PBE run on HfZr2N3 (I4/mmm), (110) surface, 6.9 Å film finished: mean distance to the closest neighbouring atom = 2.212 Å, z_max − z_min of the slab's atomic positions = 4.786 Å, shortest interatomic contact = 2.137 Å
PBEsol run on HfO4Sn (Cmmm, no. 65), neutral vacant Hf site, 24-atom host supercell, chemical potentials taken from the elemental phases finished: formation energy = 17.57 eV
LDA run on Cd2FN (R-3m, no. 166), neutral vacant F site, 28-atom supercell (remark: doubtful) finished: average DOS within approximately ±0.4 eV of the Fermi level = 0.135 states/eV per atom
PW91 run on AsGa5P4 (Imm2, no. 44) finished: electron effective mass = 0.08 m_e
HSE06@PBE run on Cl6LuY (C2, no. 5), freestanding sheet, 2-layer finished: calculated band gap = 6.50 eV
SevenNet-0 (machine-learned potential) run on HZO (HfZrO4) (P21/m, no. 11), (010) surface plane, 5.4 Å thin film finished: surface energy σ = 1.47 J m⁻²
PBE run on Co6NiRuSi16 (Fm-3m) (remark: doubtful: it includes the strain energy of another functional's geometry) finished: heat of formation = -0.43 eV atom⁻¹
PBE run on ScAl3O6 (R3), neutral Al vacancy (site 2 of 3), 40-atom cell finished: total spin moment per cell = 3 Bohr magnetons, maximum local spin moment = 0.238 Bohr magnetons
PBEsol run on Ge2Mg6Si (Immm, no. 71) (remark: doubtful: it includes the strain energy of another functional's geometry) finished: heat of formation = -0.24 eV atom⁻¹
PBEsol run on GaAlO3, (100) film, about 12 Å thick (on the ordered crystal's own axes), with In for the outermost Al finished: E_vac − E_CBM = 4.27 eV
PBEsol run on GaHf2Si (Pmn21, no. 31) finished: average DOS within approximately ±0.2 eV of the Fermi level = 0.454 states/eV per atom
HSE06 run on InN2Sc, (010)-cut slab, ~8 Å thick ({110} of the parent cubic lattice) finished: calculated band gap = 0.62 eV
WC run on baddeleyite-type NOTa finished: calculated band gap = 1.85 eV [expt.: band gap 2.5 eV]
LDA run on BNa3S2Se (C2/c, no. 15) finished: V/N = 20.4 Å³/atom
PBE+rVV10L run on mackinawite (ferrous sulfide), freestanding sheet, 3-layer (remark: doubtful) finished: electron work function = 4.91 eV
PET-OMAD-S+D3(BJ) (machine-learned potential) run on MoSeTe (R3m, no. 160) finished: frequency of the lowest Γ-point optical mode (negative values denote imaginary frequencies) = 148.4 1/cm